DFT results

compound & case & theory & remark & chemisorption or physisorption energy (negative if bound) [eV] \\
\hline
Mo(N(CH3)2)4 adsorbed on Mo(110) precovered with 14.3 Al per nm² & 1.75 nm² cell & RPBE//rev-vdW-DF2 & the same calculation in rev-vdW-DF2 missed its lab check on clean surfaces & -0.19 \\